Calculated properties

Within PBEsol, TlNiInF6 in No. 149 is found to have a VRH shear modulus G of 12.95 GPa, a Young's modulus (Voigt–Reuss–Hill average) of 34.78 GPa, an elastic modulus C11 of 73.71 GPa, an elastic modulus C12 of 42.68 GPa, an elastic modulus C13 of 25.73 GPa and an elastic modulus C33 of 34.61 GPa.